Calculated properties

r2SCAN run on La₂YNi (Pnma) finished: field gradient Vzz (Ni) = 5.32 ×10²¹ V/m², field gradient's asymmetry (Ni) = 0.39, quadrupole coupling size (Ni) = 20.8 MHz, highest NQR line (Ni) = 10.7 MHz
r2SCAN + SOC run on Rb₃MoCl₆ (P3̄1c) finished: magnetic anisotropy constant = 0.0028 MJ/m³, magnetic anisotropy energy = 0.0061 meV per magnetic atom